First-principles data

We ran r2SCAN ΔSCF on r2SCAN+rVV10 geometries on a surface Zn atom (bonded to 3 O; 1.5 Å below the adsorbate-free surface's top heavy atom) beside reacted AlMe3 (split into C2H6Al (on O) and CH3 (on Zn)) on hydroxylated wurtzite ZnO(0001), with 5.6 bridging OH per nm² (coverage 0.92 per nm²) (remark: its lab check passed, but had no case like this; the slab has an unscreened polarization field; the slab's own field lowers the top's lines by roughly 0.2 eV against the substrate's; its calibration, in a metal, may not carry over; other products may be lower) and found that its Zn 2p3/2 binding energy (referenced to the vacuum level of the adsorbate-free surface, calibrated to one measured line) is 1024.71 eV.
When a Zn atom (bonded to 2 C, and to Ru of the surface) of intact adsorbed ZnMe2 on Ru(0001), with a quarter layer of O in hcp hollows (2×2) (coverage 0.99 per nm²) is calculated with PBEsol ΔSCF on r2SCAN+rVV10 geometries (remark: its lab check passed, but had no case like this; its calibration, in a metal, may not carry over; at best metastable, as a reacted form is lower), the Zn 2p3/2 binding energy (referenced to the Fermi level, calibrated to one measured line) is 1021.23 eV.
We ran PBEsol ΔSCF on r2SCAN+rVV10 geometries on a Zn atom (bonded to 2 C) of intact adsorbed ZnEt2 on fluorinated monoclinic HfO2(-111), with 18.3 F per nm² (coverage 0.76 per nm²) (remark: its lab check passed, but had no case like this; the surface is metastable, as it has a lower form; its calibration, in a metal, may not carry over; a bond of the surface opens) and found that its Zn 2p3/2 binding energy (referenced to the vacuum level of the adsorbate-free surface, calibrated to one measured line) is 1028.01 eV.
When a surface Zn atom (bonded to 3 S, and to Br of the adsorbate; 2.0 Å below the adsorbate-free surface's top heavy atom) beside reacted HBr (split into Br (on Zn) and H (on S)) on zinc-blende ZnS(110), with one H2S for each top Zn, a third of them split into SH and H (coverage 0.82 per nm²) is calculated with PBEsol ΔSCF on r2SCAN+rVV10 geometries (remark: its lab check passed, but had no case like this; the surface is metastable, as it has a lower form; its calibration, in a metal, may not carry over; other products may be lower), the Zn 2p3/2 binding energy (referenced to the vacuum level of the adsorbate-free surface, calibrated to one measured line) is 1026.35 eV.
When a Zn atom (in CH2Zn; bonded to C, and to O of the surface) of the adsorbed product of the step O-ZnMe* + H → O-Zn(CH2)* + H2 (earlier: ZnMe2 binds at O-H and loses Me as CH4) on α-cristobalite SiO2(101) with 4.9 single silanols per nm² (coverage 0.61 per nm²) is calculated with HSE06 ΔSCF on r2SCAN+rVV10 geometries (remark: its lab check passed, but had no case like this; its calibration, in a metal, may not carry over; the product may have lower forms), the Zn 2p3/2 binding energy (referenced to the vacuum level of the adsorbate-free surface, calibrated to one measured line) is 1028.55 eV.